Calculated properties

r2SCAN+rVV10 predicts that Sn2Ge2Se3Te (space group Pm) has an enthalpy of formation of -0.26 eV per atom.
DFT-PBEsol gives trigonal GaSnTlF6 (space group P3, no. 143) (remark: doubtful) a c-axis lattice parameter of 5.432 Å.
DFT-r2SCAN gives tetragonal Hf2SrPb2O7 (space group I4/mmm, no. 139) a lowest zone-centre optic mode frequency (negative when imaginary) of -101.7 cm-1.
DFT-HSE06 predicts that monoclinic Sn3PdCa2 (space group Cm, no. 8) (remark: doubtful: it includes the strain energy of another functional's geometry) has an enthalpy of formation of -0.66 eV per atom.
DFT-HSE06 gives Sr2InO3F (space group P4/nmm) (remark: without LO-TO splitting) a highest-frequency Γ mode without LO–TO splitting of 650 cm-1.
DFT-r2SCAN predicts that monoclinic Sn3PdY2 (space group Cm, no. 8) has a total EPC strength λ of 0.761 and an electronic mean free path ℓ at room temperature of 2.471 nm.
DFT-PBEsol gives rhombohedral Y2MgSiO6 (space group R-3, no. 148) a calculated band gap Eg of 5.20 eV.
DFT-HSE06 predicts that orthorhombic AgNa2Sb (space group Cmcm, no. 63) has a calculated band gap Eg of 1.03 eV.
DFT-r2SCAN gives Fr4K2I5Br (space group C2/m) an average distance between I and its 6 nearest neighbours of 3.799 Å and an average distance between Br and its 6 nearest neighbours of 3.768 Å.
DFT-HSE06 gives tetragonal Ru2LaGeP (space group I4mm, no. 107) an enthalpy of formation of -1.08 eV per atom.
DFT-r2SCAN gives Au2TeS3 (space group Cc) a static εr of 9.9.
DFT-r2SCAN gives kesterite SnZnAg2Te4 (ε_biax = +2.25% in the (001) plane) a calculated band gap Eg of 0.37 eV.
PET-OMAD-S (machine-learned potential) gives orthorhombic ZnMg7O8 (space group Cmmm, no. 65) a mean atomic volume of 9.4 A^3/atom.
GAM gives rhombohedral Ta3V2 (space group R-3m, no. 166) a mean atomic volume of 16.5 A^3/atom.
DFT-PBEsol predicts that trigonal Ba3P2O2S6 (space group P-3m1, no. 164) has an effective mass of electrons of 0.49 m₀.
DFT-r2SCAN gives rhombohedral Pb4Mg3S7 (space group R-3m, no. 166) an enthalpy of formation of -1.05 eV per atom.
DFT (LDA) gives Al5P3Sb2 (space group R3m) an enthalpy of formation of -0.38 eV per atom.
r2SCAN+rVV10 predicts that PdGeS4 (space group P2/m) (on the lattice of PdGeSe4) has a lowest zone-centre optic mode frequency (negative when imaginary) of 119.3 cm-1.
DFT-PBEsol predicts that tetragonal NiIrW2 (space group P4/mmm, no. 123) has a ΘD (elastic) of 398.1 K.
DD-r2SCANH predicts that rhombohedral GeBi2Te4 (space group R-3m, no. 166) has a calculated smallest valence-to-conduction band gap at the same k-point of 1.005 eV. Experiment gives it a band gap of 0.18 eV.
DFT-r2SCAN predicts that tetragonal ZnRuTi2 (space group P4/mmm, no. 123) (-2% [001] uniaxial strain) (remark: without LO-TO splitting) has a highest-frequency Γ mode without LO–TO splitting of 319 cm-1.
MACE-MPA-0 (machine-learned potential) gives orthorhombic HfTi3C2N2 (space group Cmmm, no. 65) a Hill-averaged shear modulus GH of 201.3 GPa, a Young's modulus (Voigt–Reuss–Hill average) of 487.8 GPa, a Voigt-Reuss-Hill Poisson ratio ν_VRH of 0.212, a longitudinal wave speed cL in a polycrystal of 8.604 km/s, a vt (polycrystal) of 5.203 km/s and a ΘD (elastic) of 783.3 K.
PET-OMat-S (machine-learned potential) predicts that TaRhPtZn (space group I-4m2) has a Hill-averaged shear modulus GH of 77.24 GPa, a Young's modulus (Voigt–Reuss–Hill average) of 207.0 GPa, an elastic tensor component C11 of 260.2 GPa, an elastic tensor component C12 of 197.8 GPa, an elastic tensor component C13 of 169.1 GPa and an elastic tensor component C33 of 355.4 GPa.
DFT-HSE06 predicts that LiSr2AuO4 (space group P4/mmm) has a ΘD (elastic) of 369.1 K.